According to PBEsol, LaAu2 (Imma) has a density of states N(E) averaged over approximately E<sub>F</sub> ± 0.2 eV of 0.772 states/eV per atom.
According to HSEsol, the (100) surface of NaIO3 (Pnma) (9.6 Å film) has an IP of 7.92 eV.